DFT results

* (010)-oriented orthorhombic CuRb₂S₄V surface (#70), 16.6 Å thick film: DFT-HSE06 surface energy 0.25 J/m2
* orthorhombic GaInY₂Zn₈ (#71): DFT-r2SCAN mean distance from In to its 8 nearest neighbours 2.806 Å
* (010)-oriented orthorhombic N₅Ti₃Zr₂ surface (#71), 4.4 Å thick film: r²SCAN+SOC (remark: doubtful) density of states within about 0.2 eV of the Fermi level 0.487 states/eV per atom
* PtPd5GeSi2 (Amm2): SevenNet-l3i5 (machine-learned potential) bulk modulus 169 GPa